r2SCAN run on N4Na2ReTm (No. 31) finished: energy of formation = -0.83 eV/atom
r²SCAN+rVV10 run on Pb2O(OH)I (C2/m) finished: energy of formation = -1.03 eV/atom
r2SCAN run on Al3CuZr2 (No. 194) finished: energy of formation = -0.56 eV/atom
r2SCAN run on B2In2O7Yb (No. 5) finished: energy of formation = -2.33 eV/atom
r2SCAN run on FeNiRh (Imm2) finished: energy of formation = -0.07 eV/atom
r2SCAN run on Zr4RhCu (Cmmm) finished: energy of formation = -0.36 eV/atom
r²SCAN+U run on BrCeI2 (No. 11) finished: energy of formation = -1.89 eV/atom
r2SCAN run on LaY2Mg (Immm) finished: energy of formation = -0.01 eV/atom
r²SCAN+rVV10 run on Ag2Br6Cs2Pd (No. 12) finished: energy of formation = -1.03 eV/atom
r2SCAN run on CaH7Na5 (No. 63) finished: energy of formation = -0.35 eV/atom
r2SCAN run on MgB12C2 (C2/c) finished: energy of formation = -0.19 eV/atom
r2SCAN run on Ga4Zn2Zr3 (No. 12) finished: energy of formation = -0.57 eV/atom